DFT results

We ran r2SCAN on V$_{5}$Zn [C2/m] and found that its N(E$_{F}$) is 0.87 per eV per atom.